Calculated properties

r2SCAN+rVV10 predicts that the TiN/o-ZrO₂/TiN stack in short circuit ((001)-oriented Pca2_1 film, Ti-terminated (111) electrodes) (8 cation planes thick, rock-salt TiN strained to fit the film, abrupt single-domain model, polarization counted from cubic fluorite, with 1 O added for each outermost cation at its top interface, polarized toward the top interface, at the interface that the polarization points toward) (remark: not checked against measurements; the film reconstructed here) has an area-normalised count of contacts from film oxygen to electrode titanium of 37.5 per nm², a minimum d(O–Ti) across the interface (film O, electrode Ti) of 2.07 angstrom, a mean separation of film O and electrode Ti atoms in contact across the interface of 2.19 angstrom, an area-normalised count of contacts from film zirconium to electrode titanium of 22.5 per nm², a minimum d(Zr–Ti) across the interface (film Zr, electrode Ti) of 3.02 angstrom and a mean separation of film Zr and electrode Ti atoms in contact across the interface of 3.40 angstrom.